Computed values

gaseous CoCp(CO)(OH2), name: aqua(carbonyl)(cyclopentadienyl)cobalt
functional: ωB97M-V//ωB97X-D3(BJ)
remark: spin-contaminated
Co 3d share of the extra electron's orbital in the fragmented anion: 68 %
Co 4s share of the extra electron's orbital in the fragmented anion: 20 %
C 2p share of the extra electron's orbital in the fragmented anion: 4 %
root-mean-square radius of the extra electron's orbital in the fragmented anion: 1.3 Å

gaseous CoCl2(thf), name: dichloro(tetrahydrofuran)cobalt
functional: ωB97M-V//ωB97X-D3(BJ)
Co 3d share of the extra electron's orbital in the fragmented anion: 68 %
Co 4s share of the extra electron's orbital in the fragmented anion: 29 %
root-mean-square radius of the extra electron's orbital in the fragmented anion: 1.3 Å